Calculations on NbSi7N8O4 in P1, no. 1 (dopants far apart) with HISS (remark: doubtful) yield a calculated maximum gap around the Fermi energy of 2.773 eV.
With HSE, we obtain for Ge5Si2 in R3m, no. 160 a calculated maximum gap around the Fermi energy of 0.972 eV and a calculated HOMO-LUMO gap of 0.972 eV.
Calculations on a neutral S monovacancy (site 2 of 6) in HgZnS2 in Pm, no. 6 (24-atom supercell) with HSE yield a calculated maximum gap around the Fermi energy of 1.316 eV and a calculated HOMO-LUMO gap of 1.316 eV.
Calculations on In4Al4P3As5 in Cm with r2SCAN0 yield a calculated maximum gap around the Fermi energy of 2.610 eV and a calculated HOMO-LUMO gap of 2.610 eV.
With GGA-PBEsol, we obtain for a neutral N vacancy (next to 1 Al, 2 Ga and 1 In) in InGa3Al2N6 in P2 (24-atom cell) (remark: doubtful: it relaxed to a cell whose proportions differ from the given one's by over 8%) a calculated maximum gap around the Fermi energy of 1.573 eV and a calculated HOMO-LUMO gap of 0.000 eV.
Calculations on N substituting for O (next to 1 Ge, 1 Hf and 1 Si) in HfGeSi2O8 in Cmm2 (1 in 16) with HSE yield a calculated maximum gap around the Fermi energy of 2.572 eV, a calculated HOMO-LUMO gap of 2.572 eV, a net spin magnetization integrated over the cell of 1 μ_B and a largest local magnetic moment (spin contribution) of 0.662 μ_B.
Calculations on P substituting for N in KCN in Pmmn (1 in 8) with HSE yield a calculated maximum gap around the Fermi energy of 4.743 eV and a calculated HOMO-LUMO gap of 4.743 eV.
Calculations on a Se substitutional on Hg in montroydite (mercuric oxide) in Pnma, no. 62 (1 of 16 replaced) with HSE yield a calculated maximum gap around the Fermi energy of 1.066 eV and a calculated HOMO-LUMO gap of 1.016 eV. In experiments on undoped HgO (Pnma), the band gap is 2.2 eV.
With HSE, we obtain for a neutral Te monovacancy (site 2 of 3) in HgZn4Te5 in I-4m2, no. 119 (30-atom supercell) a calculated maximum gap around the Fermi energy of 1.681 eV and a calculated HOMO-LUMO gap of 1.681 eV.
Calculations on K2NaInP2 in C2/c with TASK yield a calculated maximum gap around the Fermi energy of 2.543 eV and a calculated HOMO-LUMO gap of 2.543 eV.
Calculations on an I substitutional on S (site 2 of 3) in NaScP2S6 in Fdd2, no. 43 (1 of 24 replaced) with SOGGA yield a calculated maximum gap around the Fermi energy of 1.243 eV and a calculated HOMO-LUMO gap of 0.374 eV.
With r²SCAN, we obtain for neutral Li at an interstitial site in double perovskite Cs2NaSbCl6 in Fm-3m, no. 225 (30-atom supercell) (remark: doubtful) a calculated maximum gap around the Fermi energy of 1.827 eV.
Calculations on MgIn2SnO6 in R3, no. 146 with WC yield a calculated maximum gap around the Fermi energy of 1.753 eV and a calculated HOMO-LUMO gap of 1.753 eV.
Calculations on Pb substituting for Sn (3-fold site) in AgTlSn2Cl6 in P1 (1 in 6) with HSE yield a calculated maximum gap around the Fermi energy of 3.885 eV and a calculated HOMO-LUMO gap of 3.885 eV.
With DD-RSH-CAM, we obtain for RbSbS2 in P-1, no. 2 a calculated maximum gap around the Fermi energy of 3.251 eV and a calculated HOMO-LUMO gap of 3.251 eV.
With HSE, we obtain for a Sc substitutional on La in A-lanthanum oxide (1 of 18 replaced) a calculated maximum gap around the Fermi energy of 5.275 eV and a calculated HOMO-LUMO gap of 5.275 eV. Measurements on undoped La2O3 (P-3m1) find a band gap of 6.0 eV (approximate).